Simulation summary

Pd3Ag3Sn2 [P-6m2] by AM05 → E_form -0.28 eV per atom
BiVSr3O8 [R3m] by TM → E_form -2.37 eV per atom
Hf3V2In [Cmmm] by PBEsol → E_form 0.06 eV per atom
Ir3Ru [Cmmm] by HSE06 → E_form -0.02 eV per atom
Zr3SnSeTe7 [Pm] by HSE06+D3(BJ) → E_form -0.85 eV per atom
TiZrHfTe6 [P312] by r2SCAN+rVV10 (remark: doubtful: it includes the strain energy of another functional's geometry) → E_form -0.95 eV per atom
MoTa2Ti [Fm-3m] by PET-OMat-S (machine-learned potential) → E_form -0.04 eV per atom
Bi2Au2K2RbCs [Pm] by MACE-MPA-0+D3(BJ) (machine-learned potential) → E_form -0.39 eV per atom
ZnHf2C [P63/mmc] by PET-OMat-S (machine-learned potential) → E_form -0.61 eV per atom
SnBaLiNaO4 [I-4] by r2SCAN → E_form -2.15 eV per atom
SnGa2Ni2 [P-3m1] by HSE06 → E_form -0.33 eV per atom
GaAl3N2P2 [Cmm2] by r2SCAN → E_form -0.74 eV per atom
GaAgSSe [R3m] by optB88-vdW (remark: doubtful: it includes the strain energy of another functional's geometry) → E_form -0.08 eV per atom
GaGeO3 [P-31m] by LDA → E_form -1.91 eV per atom
Cu2ZrGe [P63/mmc] by WC (remark: doubtful: it includes the strain energy of another functional's geometry) → E_form -0.37 eV per atom
Y2InN [R-3m] by LAK → E_form -1.15 eV per atom
Al3GaInN5 [R3m] by r2SCAN → E_form -1.03 eV per atom
Pt2ZrS6 [C2/m] by LDA (remark: doubtful: it includes the strain energy of another functional's geometry) → E_form -0.93 eV per atom
Zn3Cd2S4Te [R3m] by AM05 (remark: doubtful: it includes the strain energy of another functional's geometry) → E_form -0.55 eV per atom
Cs3AgF4 [Immm] by TPSS (remark: doubtful: it includes the strain energy of another functional's geometry) → E_form -2.18 eV per atom
LiLa2AuO2Se2 [P-4m2] by TM → E_form -2.24 eV per atom
Zn5Ag [P-62m] by HSE06 → E_form -0.05 eV per atom
barium hexafluorosilicate [Fm-3m] by PBEsol+D3 → E_form -3.53 eV per atom [observed: BaSiF6 (R-3m): formation enthalpy -2894 kJ/mol (298 K)]
Hf6Se5S [P-62m] by PBEsol → E_form -1.24 eV per atom